Q: What does r2SCAN+rVV10 give for the reaction C6H18NSi2* + H2 → SiMe3(NHSiMe3) + H* at a full inhibitor layer of hexamethyldisilazane (bound by SiMe3(NHSiMe3) → Si2C6H18N* + ½ H2; 1.9 per nm²) on bare Ru(0001) (1.57 nm² cell)?
A: The transition-state Bader charge of the reacting C atom is -0.87 e.